Simulation summary

r²SCAN gives an In atom (bonded to 6 O; 3.91 Å from the defect) at an O vacancy holding one H (charge +1; as H on metal; the missing O was bonded to 2 In and 1 Ga; nearest metals Ga at 1.9 Å, In at 2.7 Å, Ga at 3.0 Å, Ga at 3.2 Å and In at 3.2 Å) in amorphous In-Ga oxide (In:Ga = 1:2) (remark: not checked against measurements; a learned potential made the glass; without the cell's charged background, about 0.2 eV higher per unit of positive charge; with the core hole its sign may differ) an initial-state In 1s core-level binding energy shift relative to the In average in the defect-free film of -0.34 eV and an In 1s binding energy shift without final-state effects, relative to the same atom in the absence of the defect of 0.02 eV. PBEsol on HSE06 geometries predicts that B on the Ga site paired with Mn on the Ga site in wurtzite gallium mononitride (charge 0, spin 2, about C1 symmetry, nucleus: Ga with 4 N at 1.95 to 1.96 Å, 3.18 Å from the atom with the most spin) (remark: the isotropic part lacks core polarization) has an isotropic hf interaction constant a of ⁶⁹Ga of 16.2 MHz and a ⁶⁹Ga anisotropic hyperfine parameter b (A∥ = a + 2b) of 0.82 MHz. transition-state theory on r2SCAN+rVV10 predicts that the reaction O-Pd(acac)* + HCOOH → O-Pd(O2CH)* + Hacac (co-reactant's ligand exchange; following O-H* + Pd(acac)2 → O-Pd(acac)* + Hacac; the grafted Pd is bonded to one O and one OH of the surface) on α-cristobalite SiO2(101) with 4.9 single silanols per nm² (1.63 nm² cell) (remark: this method missed its lab check on barriers; the products lie above the transition state) has a log10 k for the surface reaction of the adsorbed reactant (k in s⁻¹, 400 °C) of 3.5. RPBE//rev-vdW-DF2 gives SiH₂Cl₂* → SiHCl₂* + H* on CoSi(100) (Co/Si-terminated) with 0.6 nm⁻² of preadsorbed 1,4-diisopropyl-1,4-diazabutadiene (1.56 nm² cell, iPr-dad: 1,4-diisopropyl-1,4-diazabutadiene) (remark: an adsorbed state may be short-lived) an intrinsic activation energy of the surface step, from the adsorbed reactant of 0.39 eV. PBEsol on HSE06 geometries predicts that Ag on the Ti site in antiferrodistortive strontium titanium trioxide (charge -2, spin 1/2, about Ci symmetry, nucleus: Ti with 6 O at 1.84 to 2.01 Å, 3.89 Å from the atom with the most spin, mean of 2 alike) (remark: hardly checked against measurements for such a metal; some of the distortion may be the host's own) has an A_iso(⁴⁷Ti) of -9.52 MHz and a ⁴⁷Ti anisotropic hyperfine coupling b (A∥ = a + 2b) of -1.94 MHz. r2SCAN+rVV10 predicts that the reaction O-H* + Zr(NMe2)4 → O-Zr(NMe2)3* + HNMe2 (first ligand exchange) on hydroxylated bixbyite In2O3(111), with 3.4 bridging OH per nm² (1.78 nm² cell) has a zero-point vibrational contribution to the activation energy out of the adsorbed precursor state of -0.08 eV, a ΔZPE of the transition state relative to the separated reactants of -0.06 eV, a zero-point correction to E_ads before reaction of 0.03 eV and a ΔE_ZPE of the overall reaction, from separated reactants to separated products of 0.06 eV. r2SCAN with half a core hole predicts that an O atom (of a hydroxyl; neighbours Ga at 2.03 Å (which has 5 O), Zn at 2.04 Å (4 O), In at 2.16 Å (6 O); H at 0.994 Å; 0.99 Å from the defect) at interstitial H (charge +1; as a hydroxyl; nearest metals Zn at 2.4 Å, Ga at 2.5 Å, In at 2.7 Å, Zn at 2.8 Å and Zn at 2.9 Å) in amorphous indium gallium zinc oxide with an atomic ratio of In:Ga:Zn = 1:2:1 (1 eV broadening, energy scale calibrated to ZnO's measured peak) (remark: such values missed their lab check; a learned potential made the glass) has an onset energy of the oxygen K-edge NEXAFS spectrum at the 0.25 Mb level of 534.24 eV, a centroid energy of the O K-edge absorption spectrum between 528 and 548 eV of 540.51 eV, an O K-edge NEXAFS peak position (1st of 2) of 536.4 eV and an E_peak (O K-edge XAS, 2nd of 2 peaks) of 540.6 eV. r²SCAN gives vacancy-mediated Zn diffusion in hexagonal zirconium boride [P6/mmm] (on Zr's site, paired with a vacancy of Zr, rich limits set by the pure elements or spontaneous vacancies, ignoring other compounds) (remark: this method missed its lab check; may not be converged with the cell's size; diffusion in real samples may be far faster) an activation energy of diffusion with equilibrium vacancies, Zr-rich of 9.80 eV and an activation energy of diffusion with equilibrium vacancies, B-rich of 6.60 eV. rev-vdW-DF2//r2SCAN+rVV10 predicts that the ligand transfer F* + SiHCl(CH3)2 → H* + SiFCl(CH3)2, which hands H to a top Al atom (originally bonded to 5 F) on alpha-AlF₃ (011̄2), 5-fold coordinated site (1.92 nm² cell) (remark: not checked against measurements; includes a rearrangement after desorption) has a desorption energy of the product molecule of -0.19 eV. harmonic transition-state theory on RPBE//rev-vdW-DF2 gives the decomposition of SiHCl₃* to SiHCl₂* + Cl* over Ni/Si-terminated NiSi(111) in the presence of coadsorbed CH₂CHCH₂ (1.7 nm⁻²) (1.16 nm² cell) (remark: the saddle is mainly another motion than the bond's breaking; the reactant is unbound in this method, so this means little) a base-10 logarithm of the forward reaction rate constant in s⁻¹ at 200 °C of 5.2, a base-10 logarithm of the forward reaction rate constant in s⁻¹ at 300 °C of 6.3 and a base-10 logarithm of the forward reaction rate constant in s⁻¹ at 400 °C of 7.1. rev-vdW-DF2//r2SCAN+rVV10 gives the etch step HF(g) → F (on 2 Ni) + H (on 2 Ni) (HF breaking its H-F bond) on bare Ni(100) (0.96 nm² cell) (remark: not checked against measurements) an adsorption energy of the unreacted molecule (negative = exothermic) of -0.07 eV and a reaction energy with the separated reactants as the zero of energy of -0.83 eV. HSE06-D3(BJ)//r2SCAN+rVV10 predicts that the etch step (*N)2(*NH)Si(OH) + H2O(g) + H2O(g) → (*N)(*NH)Si(OH)2 + *NH + H2O(g) (H2O breaking the Si-N back bond (to *N), with a second H2O as the proton's relay) on (0001) face of beta-Si₃N₄ carrying 6.0 OH and 6.0 NH groups per square nanometer (1.50 nm² cell) (remark: one edge is a state of the slab's back; the surface is metastable, as it has a lower form) has a theoretical pre-reaction bandgap of the thin slab with surface states of 5.02 eV, a HOMO level of the slab before the etch step (E_vac = 0) of -7.26 eV, a LUMO level of the slab before the etch step (E_vac = 0) of -2.24 eV, a theoretical post-step slab gap (thin slab, incl. surface states, free of gaseous products) of 5.05 eV, a slab HOMO energy vs. vacuum after reaction, with any gas-phase product removed of -6.91 eV and an E_LUMO − E_vac of the slab (after the step, any gaseous product desorbed) of -1.86 eV.